Simulation summary

When TaVMo2O11 (space group R3m) is calculated with vdW-DF-C09, the V/N is 14.3 Å³/atom.

When monoclinic Ca2ZrSnP3N (space group Pm) is calculated with PBEsol, the V/N is 19.8 Å³/atom.